PBEsol on HSE06 geometries gives a complex of Li incorporated on the Al sublattice and Mg incorporated on the Al sublattice in w-AlN (charge -1, spin 1, about Cs symmetry, nucleus: Al with 4 N at 1.87 to 1.91 Å, 5.0 Å from the atom with the most spin) (remark: the isotropic part lacks core polarization) a ²⁷Al isotropic hyperfine coupling constant of -8.73 MHz and a ²⁷Al anisotropic hyperfine constant b (A∥ = a + 2b) of 0.51 MHz.